Computed values

Calculations on the band of the N-H stretch of weakly hydrogen-bonded NH2 bonded to Hf and Si (the lower in wavenumber of 2 such; one mode per cell) at the reacting site after the step N-H* + HfI4 → N-HfI3* + HI on NH2/NH-terminated β-Si3N4(0001) (6.0 NH2 nm⁻², 6.0 NH nm⁻²) (1.5 nm² cell) with r2SCAN+rVV10 (remark: not checked against measurements; the product may have lower forms) yield an IR intensity per cell with the field normal to the surface of 40 km/mol.
With rev-vdW-DF2, we obtain for the band of the rock of SiH2 bonded to Cl and Si (mixed with the motion of the slab's own bonds; one mode per cell) at the reacting site after the step SiH2Cl2(g) → SiH2Cl* + Cl* (at two neighbouring top atoms (bare Si and bare Si)) on otherwise hydrogen-terminated Si(111) surface (1.2 nm² cell) (remark: not checked against measurements; the product may have lower forms) an IR intensity per cell with the field normal to the surface of 0.4 km/mol.
Calculations on the band of the umbrella of CH3 bonded to N (6 modes per cell) at the reacting site after the step Zn-O-H* + Hf(NMe2)4 → Zn-O-Hf(NMe2)3* + HNMe2 (earlier: ZnMe2 binds at O-H and loses Me as CH4, then H2O replaces the grafted group's Me with OH, releasing CH4) on α-cristobalite SiO2(101) with a single-silanol density of 4.9 nm⁻² (1.6 nm² cell) with DFT (PBEsol) (remark: not checked against measurements; the product may have lower forms) yield an IR intensity per cell with the field normal to the surface of 1.9 km/mol.
Calculations on the band of the bend of NH bonded to three Al (the lower in wavenumber of 2 such; one mode per cell) at the reacting site after the step O-H* + HfCl4 → O-HfCl3* + HCl on AlN(10-10) fully covered with Al–OH and N–H groups (one adsorbate per top-layer Al or N) (0.9 nm² cell) with DFT (PBEsol) (remark: not checked against measurements; the product may have lower forms) yield an IR intensity per cell with the field normal to the surface of 23 km/mol.
With DFT (PBEsol), we obtain for the band of the Al-O stretch of OH bonded to Al and Zn (mixed with the Al-O stretch of OH bonded to Al and In; one mode per cell) at the reacting site after the step O-AlCl2* + H2O → O-AlCl(OH)* + HCl (earlier: AlCl3 monomer binds at O-H and loses Cl as HCl) on amorphous InGaZnO4 surface model (OH coverage = 6.9 nm⁻²) (1.2 nm² cell) (remark: not checked against measurements; one small patch, and a learned potential made the glass; the product may have lower forms; rough, from few k-points) an absolute IR intensity A per cell (E ∥ surface, both directions summed) of 110 km/mol.
Calculations on the band of the rock of CH3 bonded to C (mixed with the C-C stretch of CH3 bonded to C; the highest in wavenumber of 8 such; 2 modes per cell) at the reacting site after the step SiH3(NiPr2) → SiH3* + NiPr2* on clean Mo(110) surface (1.1 nm² cell) with r2SCAN+rVV10 (remark: not checked against measurements; the product may have lower forms) yield an IR intensity per cell with the field normal to the surface of 6.8 km/mol.
With rev-vdW-DF2, we obtain for the band of the Hf-O stretch of O bonded to Hf and Si (mixed with the bend of SiH bonded to Hf and two O; the lower in wavenumber of 2 such; one mode per cell) at the reacting site after the step O-H* + SiH3(NSi2H6) → O-SiH3* + disilazane on hydroxylated m-HfO2(-111) (2.3 terminal OH and 2.3 μ-OH per nm²) (1.3 nm² cell) (remark: not checked against measurements; the product may have lower forms; less sure, as it couples to atoms that were held) an IR intensity per cell with the field normal to the surface of 1.1 km/mol.
With r2SCAN+rVV10, we obtain for the band of the O-H stretch of weakly hydrogen-bonded OH bonded to two Al (the lower in wavenumber of 2 such; one mode per cell) at the reacting site before the step O-SiMe3* + AlMe3 → O-AlMe2* + SiMe4 (earlier: SiMe3(NMe2) binds at O-H and loses NMe2 as HNMe2) on OH-terminated α-Al2O3(0001) with 15.3 bridging OH nm⁻² (1.4 nm² cell) (remark: not checked against measurements) an IR intensity per cell with the field normal to the surface of 14 km/mol.
Calculations on the band of the Ge-N stretch of N bonded to two C and Ge (the higher in wavenumber of 2 such; one mode per cell) at the reacting site after the step Hf(NEtMe)4 → Hf(NEtMe)3* + NEtMe* on clean p(2×2)-reconstructed Ge(100) surface with asymmetric dimers (1.3 nm² cell) with DFT (PBEsol) (remark: not checked against measurements; another conformer than in r2SCAN+rVV10; the product may have lower forms) yield an IR intensity per cell with the field normal to the surface of 4.8 km/mol.
Calculations on the band of the umbrella of CH3 bonded to Si (one mode per cell) at the reacting site after the step SiHMe3 → SiMe3* + H* on clean Ru(0001) surface (1.0 nm² cell) with DFT (PBEsol) (remark: not checked against measurements; the product may have lower forms) yield an IR intensity per cell with the field normal to the surface of 2.1 km/mol.